{"compound": "pair of neutral H and F atoms in vacuum", "system": "lowest state identified, spin-unrestricted SCF", "method": "scalar-relativistic r2SCAN", "net number of unpaired electrons at 0.05 Å": 0.00, "net number of unpaired electrons at 0.07 Å": 0.00, "net number of unpaired electrons at 0.1 Å": 0.00, "net number of unpaired electrons at 0.125 Å": 0.00, "net number of unpaired electrons at 0.15 Å": 0.00, "net number of unpaired electrons at 0.2 Å": 0.00}